DFT results

Formula & Space group & Case & Functional & Theoretical band gap E$_g$ [eV] & experiment \\
\hline
Zr$_3$Pt$_2$AuAl$_3$ & P-62m, #189 & (10-10)-oriented surface, 5.9 Å thick & HSE06 hybrid DFT & 0.00 & - \\
Hg$_2$ZnSTe$_2$ & I-4m2, #119 & (100)-oriented surface, 6.5 Å thick & r2SCAN+D3(BJ)-ATM & 0.99 & - \\
NbV$_7$B$_8$ & C2, #5 & - & HSE12s & 0.00 & - \\
V$_8$Pd & I4/mmm, #139 & - & WC & 0.00 & - \\
ordered Ba$_{0.5}$Sr$_{0.5}$ & P-3m1, #164 & - & WC & 0.00 & - \\
Nb$_5$V & C2/m, #12 & - & HSE12s & 0.00 & - \\
ZrTiCoGe & Pmc2$_1$, #26 & - & HSE06 hybrid DFT & 0.00 & - \\
Mn$_4$Co$_2$SnSi & P-4m2, #115 & - & PBEsol+DMFT & 0.00 & - \\
Ti2Al5 & C2/m & (100) surface, 17.0 Å film & DFT (PBEsol) & 0.00 & - \\
MgZnGa & C2/m, #12 & (100)-oriented surface, 11.3 Å thick & HSE06 hybrid DFT & 0.00 & - \\
Mo5S6Se4 & Cm & - & HSE06+D3(BJ) & 1.41 & - \\
Hf$_4$Sb$_2$AsP & P-3m1, #164 & (11-20)-oriented surface, 7.6 Å thick & HSE06 hybrid DFT & 0.00 & - \\
PbZnTe$_2$ & P3m1, #156 & - & r2SCAN+D3(BJ) & 0.55 & - \\
Ti$_7$Ni$_6$ & R-3m, #166 & - & r2SCAN meta-GGA & 0.00 & - \\
Ba$_4$Sr$_4$SiGe$_3$ & P-43m, #215 & - & TPSSh & 0.49 & - \\
MoO$_2$ & - & slab model of the (110) surface, approximately 10 Å thick & HISS & 0.00 & - \\
TiTaAl & P6$_3$/mmc, #194 & (10-10)-oriented surface, 15.8 Å thick & HSE12 & 0.00 & - \\
GeTe$_2$ & I-42d, #122 & (110)-oriented surface, 8.2 Å thick & HSEsol+SOC & 0.44 & GeTe2 (phase not stated): optical gap 0.81 eV (film, annealed at 160 °C, partly crystallised, Tauc plot) \\
AuZn2Ga & P4/mmm & (110) surface, 9.8 Å film & HSE12 & 0.00 & - \\
RuCo2Ni2Al5 & Cm & - & HISS & 0.00 & - \\
TaBSe & R-3m, #166 & 2D sheet, 1-layer & DFT-LDA & 0.00 & - \\
HfZr$_5$AlSb$_2$ & Amm2, #38 & - & HSE12 & 0.00 & - \\
In$_2$Al$_2$NP$_3$ & P3m1, #156 & (11-20)-oriented surface, 5.8 Å thick & r2SCAN+D4 & 1.35 & - \\
Zr$_2$TiGa$_2$ & P4/mbm, #127 & (100)-oriented surface, 7.0 Å thick & PBEsol+DMFT & 0.00 & - \\